Calculated properties

## melilite-type Ba2MgGe2O7
MACE-MPA-0 (machine-learned potential) results
formation enthalpy: -2.54 eV/atom

## cubic antiperovskite Sr3SnO
PBE0 results
theoretical largest eigenvalue gap in the neighborhood of the Fermi level: 0.755 eV
theoretical HOMO-LUMO gap: 0.755 eV

## Ir5 Sc4 Ti1 (P4/mmm, no. 123), (110) face, 8.7 Å film
LDA results
remark: doubtful: it includes the strain energy of another functional's geometry
γ_surf: 2.45 J m-2

## Al3 Ga1 Ge2 W3 (C2, no. 5)
r²SCAN+SOC results
density of states within about 0.4 eV of the Fermi energy: 0.327 states/eV per atom

## Ge2 Pd7 Sc1 (I4/mmm, no. 139)
PBEsol results
remark: without LO-TO splitting
highest optical phonon frequency at Γ: 250 cm⁻¹

## Fe7Ir (I4/mmm), (100) surface, 4.0 Å film
PBEsol results
γ_surf: 2.75 J m-2

## TlNbOBr4 (C2), sheet, 2 layers
optB88-vdW results
electron effective mass: 0.60 m0

## Al1 As3 In3 P1 (Pmm2, no. 25), aluminum-site gallium, 1 in 4
r2SCAN results
substitution energy: 0.47 eV

## hexagonal Sb2Te (P-3m1, no. 164), antimony-site arsenic (site 1 of 3), 1 in 24
rVV10 results
remark: doubtful
density of states within about 0.4 eV of the Fermi energy: 0.169 states/eV per atom

## Eu1 Sn2 Zn2 (P4/nmm, no. 129), (100) face, 4.5 Å film
PBEsol results
electron work function: 4.06 eV

## As3 Ga1 In3 P1 (Cm, no. 8), (010) face, 4.2 Å film
HSEsol results
theoretical electronic band gap: 2.26 eV

## Ga1 In1 Mg6 Zn1 (P-62c, no. 190)
vdW-DF-C09 results
remark: doubtful: it includes the strain energy of another functional's geometry
mixing energy relative to Mg6ZnGa2 and Mg6ZnIn2 in the P-62m structure: 3.830 meV/atom

## FeRh2Al8 (Immm)
PBEsol results
remark: not the ground state
formation enthalpy: -0.53 eV/atom

## Hf2Zr5C3N4 (Cm), neutral Zr vacancy (site 2 of 5), 42-atom cell
HSE06 results
density of states within about 0.4 eV of the Fermi energy: 0.192 states/eV per atom

## Bi1 Cu1 Sr1 (P-6m2, no. 187), (11-20) face, 9.1 Å film
PET-OMAD-S (machine-learned potential) results
γ_surf: 0.71 J m-2

## Pb3 S4 Sn1 (R-3m, no. 166), neutral tin on the lead site (site 1 of 2), 32-atom cell, from the pure elements
r2SCAN results
formation energy E_f: 0.47 eV

## Au4 In2 Sb1 (R-3m, no. 166), (10-11) face, 9.3 Å film
HSE06 results
remark: doubtful: it includes the strain energy of another functional's geometry
γ_surf: 0.35 J m-2

## Ge1 Sb1 Sc1 (P4/nmm, no. 129)
r2SCAN results
remark: doubtful
density of states within about 0.4 eV of the Fermi energy: 0.616 states/eV per atom

## Mn4 Mo1 Ti1 (F-43m, no. 216), manganese-site cadmium, 1 in 16
PBEsol results
substitution energy: 2.40 eV

## Al2InGaTeSeS2 (Pm)
PBEsol results
remark: doubtful: the cell and its end members may not have kept one structure
mixing energy relative to In3GaTeSeS2 and Al3GaTeSeS2 in the Pm structure: 6.566 meV/atom

## Ba3 Mn1 Nb2 O9 (P-3m1, no. 164)
vdW-DF2 results
theoretical HOMO-LUMO gap: 0.411 eV

## Mg1 Sn2 Y1 (P4/mmm, no. 123), neutral vacant magnesium site, 32-atom cell
r2SCAN results
density of states within about 0.4 eV of the Fermi energy: 0.455 states/eV per atom

## Ag1 Al1 Hg2 Se4 (I-42m, no. 121), (100) face, 15.0 Å film
HSE06 results
ionization energy: 6.53 eV

## Fe1 Ta5 (P4/mmm, no. 123), (110) face, 9.0 Å film
r²SCAN+rVV10 results
magnetic moment: 0.11 μB per atom

## C (R-3m, no. 166), phosphorus at a substitutional site (site 1 of 2), 1 in 64
rMS-RPBEl results
remark: doubtful: it includes the strain energy of another functional's geometry
substitution energy: 3.02 eV

## As1 Rh1 Te1, (001) thin film, about 12 Å thick
WC results
remark: doubtful: the gap is so narrow that the bands may be crossed or inverted
theoretical electronic band gap: 0.12 eV

## Au1 In4 Pd15 (P4/mmm, no. 123), neutral indium on the palladium site (site 1 of 6), 40-atom cell, from the pure elements
PBEsol results
remark: doubtful
formation energy E_f: -1.44 eV

## Ga1 Mg1 Zn1 (C2/m, no. 12), (010) face, 8.5 Å film
HSE06 results
electron work function: 4.34 eV

## Ba6Sr2Pd (Fm-3m), neutral Sr vacancy, 36-atom cell
HSE06 results
remark: doubtful
total spin moment ms of the cell: 2 μ_B

## As1 In3 S2 (Immm, no. 71)
HISS results
density of states within about 0.4 eV of the Fermi energy: 0.207 states/eV per atom

## Cs2RuO2Cl4 (I4/mmm)
HSE06 results
lattice constant a: 7.458 angstrom
c-axis length: 9.943 angstrom
D_calc: 3.246 g/cc
mean nearest-neighbour (NN) spacing: 2.439 angstrom
minimum nearest-neighbour distance: 1.693 angstrom

## Hf2 Rh1 Ru1 (Fm-3m, no. 225)
BEEF-vdW results
density of states within about 0.2 eV of the Fermi energy: 0.762 states/eV per atom
average Fermi velocity: 4.008 10⁵ m/s